First-principles data

the (11-21) trigonal LiAlS2 surface in P3m1, trigonal was studied in r2SCAN+rVV10, where its surface energy per unit area equals 0.49 J m-2.

Within DFT (r2SCAN), the (001) tetragonal Pd6P surface in P4/mmm, tetragonal is found to have an electron work function of 5.29 eV.

LiBiMgCl6 in R3 was studied in r2SCAN with spin-orbit coupling, where its E_g (r2SCAN+SOC) equals 3.25 eV.

In the lab, MgF2 (P42/mnm) shows a density of 3.148 g/cm³ (sellaite, artificial material) and a cohesive energy of 1471 kJ/mol (atomization energy of the solid, per formula unit). Within DFT (r2SCAN), rutile MgF2 in P42/mnm is found to have a ρ_calc of 3.18 g/cc, an energy relative to the most stable decomposition products of -3803 meV per atom and a cohesive energy (E_coh) of 4.99 eV per atom.

orthorhombic Er3Cu4Sn4 in Immm, orthorhombic was studied in DFT (r2SCAN) (remark: 4f moments left out), where its magnetization M equals 0.00 μB per atom.

Within r2SCAN+rVV10, Ba2PtH in P-3m1 is found to have a ρ_calc of 6.69 g/cc, a cohesive energy (E_coh) of 3.82 eV per atom and a total density of states (TDOS) at E_F of 0.742 per eV per atom.

Within the study of doping limits (r2SCAN, against HSE06's band edges), tetragonal Li2CaSiSe4 in I-42m, tetragonal is found to have a Fermi-level limit for hole doping, measured upward from the top of the valence band of -0.17 eV, an E_CBM − E_pin for n-type doping of 1.26 eV and a higher of the two doping limits, each measured into the gap from its band edge of 1.26 eV.

rhombohedral Cd5O2(OH)6 in R-3m, rhombohedral was studied in r2SCAN+rVV10, where its magnetization M equals 0.00 μB per atom.

Within DD-r2SCANH, orthorhombic NaVO2(OH)2 in Fdd2, orthorhombic is found to have a DD-r²SCANH direct–fundamental gap difference E_g,dir − E_g of 0.00 eV.

aluminum-doped 4H-SiC with a doping concentration of 10^18.3 cm⁻³, grown at 1350 °C, an anion share of 0.6 and a hydrogen pressure of 10^−1 bar was studied in HSE06 defect energies in mass action (remark: hydrogen from H2 or its compound with the anion, whichever gives it the lower chemical potential), where its log10 of the hole concentration in cm⁻³ equals 17.26, its log10 of the compensating charge density in cm⁻³ equals 13.48 and its supersaturation in energy terms equals -0.342 eV.

Within r2SCAN, averaged at 300 K, rhombohedral TlAlF6 in R-3, rhombohedral is found to have an average hole effective mass of 3.88 m₀.

Within r2SCAN+rVV10, cubic YZrRh2 in Pm-3m, cubic is found to have a magnetization M of 0.00 μB per atom.